crystal  symmetry  case  method  result
AlInS2  R-3m  on the lattice of ScInS2  PET-MAD-S 1.6 (machine-learned potential)  elastic tensor component C$_{44}$ 20.03 GPa; Voigt-Reuss-Hill Poisson ratio ν$_{VRH}$ 0.238; aggregate compressional wave velocity V$_{P}$ 4.310 km/s; S-wave velocity of the polycrystalline material 2.527 km/s; Debye temperature derived from elastic moduli 293.6 K
K$_{4}$Na$_{2}$SbBi  P-6m2  -  PET-MAD-S 1.6 (machine-learned potential)  elastic tensor component C$_{44}$ 8.66 GPa; Voigt-Reuss-Hill Poisson ratio ν$_{VRH}$ 0.200; aggregate compressional wave velocity V$_{P}$ 3.047 km/s; S-wave velocity of the polycrystalline material 1.866 km/s; Debye temperature derived from elastic moduli 181.2 K
Hg2Cd3Se3Te2  R3m  -  PET-OMat-S (machine-learned potential)  elastic tensor component C$_{44}$ 12.02 GPa; Voigt-Reuss-Hill Poisson ratio ν$_{VRH}$ 0.337; aggregate compressional wave velocity V$_{P}$ 3.027 km/s; S-wave velocity of the polycrystalline material 1.501 km/s; Debye temperature derived from elastic moduli 156.8 K
NiPdAu7  P-31m  -  PET-OMat-S (machine-learned potential)  elastic tensor component C$_{44}$ 21.68 GPa; Voigt-Reuss-Hill Poisson ratio ν$_{VRH}$ 0.431; aggregate compressional wave velocity V$_{P}$ 3.183 km/s; S-wave velocity of the polycrystalline material 1.112 km/s; Debye temperature derived from elastic moduli 146.7 K
Au$_{2}$NiIn  I4/mmm  -  SevenNet-l3i5 (machine-learned potential)  elastic tensor component C$_{44}$ 18.54 GPa; Voigt-Reuss-Hill Poisson ratio ν$_{VRH}$ 0.441; aggregate compressional wave velocity V$_{P}$ 3.391 km/s; S-wave velocity of the polycrystalline material 1.100 km/s; Debye temperature derived from elastic moduli 144.2 K
V6NiBi2  P-62m  -  PET-OMat-S (machine-learned potential)  elastic tensor component C$_{44}$ 35.16 GPa; Voigt-Reuss-Hill Poisson ratio ν$_{VRH}$ 0.354; aggregate compressional wave velocity V$_{P}$ 4.115 km/s; S-wave velocity of the polycrystalline material 1.954 km/s; Debye temperature derived from elastic moduli 256.9 K
V$_{7}$Cr$_{6}$  R-3m  -  MACE-MPA-0 (machine-learned potential)  elastic tensor component C$_{44}$ 57.81 GPa; Voigt-Reuss-Hill Poisson ratio ν$_{VRH}$ 0.345; aggregate compressional wave velocity V$_{P}$ 6.324 km/s; S-wave velocity of the polycrystalline material 3.075 km/s; Debye temperature derived from elastic moduli 439.4 K
Mg$_{4}$Pt$_{2}$GaSn  P-6m2  -  MACE-MPA-0 (machine-learned potential)  elastic tensor component C$_{44}$ 35.50 GPa; Voigt-Reuss-Hill Poisson ratio ν$_{VRH}$ 0.316; aggregate compressional wave velocity V$_{P}$ 4.190 km/s; S-wave velocity of the polycrystalline material 2.172 km/s; Debye temperature derived from elastic moduli 271.4 K
Ta$_{2}$Mo$_{5}$  I4/mmm  -  SevenNet-l3i5 (machine-learned potential)  elastic tensor component C$_{44}$ 45.23 GPa; Voigt-Reuss-Hill Poisson ratio ν$_{VRH}$ 0.409; aggregate compressional wave velocity V$_{P}$ 5.074 km/s; S-wave velocity of the polycrystalline material 1.992 km/s; Debye temperature derived from elastic moduli 264.2 K
SrPdP  P6$_{3}$/mmc  -  MACE-MPA-0 (machine-learned potential)  elastic tensor component C$_{44}$ 27.45 GPa; Voigt-Reuss-Hill Poisson ratio ν$_{VRH}$ 0.319; aggregate compressional wave velocity V$_{P}$ 4.535 km/s; S-wave velocity of the polycrystalline material 2.337 km/s; Debye temperature derived from elastic moduli 277.2 K
gillespite-type SrCrSi$_{4}$O$_{10}$  -  -  SevenNet-0 (machine-learned potential)  elastic tensor component C$_{44}$ 20.23 GPa; Voigt-Reuss-Hill Poisson ratio ν$_{VRH}$ 0.325; aggregate compressional wave velocity V$_{P}$ 6.365 km/s; S-wave velocity of the polycrystalline material 3.244 km/s; Debye temperature derived from elastic moduli 447.4 K
KCrS$_{2}$O$_{8}$  P-3  -  DFT (PBEsol)  elastic tensor component C$_{44}$ 21.78 GPa; maximum local spin moment 2.767 μB; magnetocrystalline anisotropy energy (positive for an easy axis) 0.001 meV atom⁻¹; magnetocrystalline anisotropy energy per unit volume (positive values favor an easy axis) 0.013 MJ/m³; orbital magnetic moment of the most magnetic element -0.038 μB; Voigt-Reuss-Hill Poisson ratio ν$_{VRH}$ 0.155